DFT results

According to LAK, TiGeO$_{4}$ (Pnc2) (using the SnGeO$_{4}$ cell parameters) (remark: doubtful) has an orientationally averaged effective hole mass (harmonic average) of 2.253 m_0.

In the lab, InP (sphalerite, F-43m) shows a band gap of 1.3 eV. According to PBE+D3(BJ), indium(III) phosphide (InP) (P-6m2) has a calculated band gap E$_{g}$ of 0.00 eV.

According to GLLB-SC, a sheet of W$_{2}$Mo$_{2}$Se$_{3}$STe$_{4}$ has an electron band mass of 0.47 m_0.

According to SCAN, pyrophanite (manganese(II) titanate) has a calculated band gap E$_{g}$ of 1.68 eV.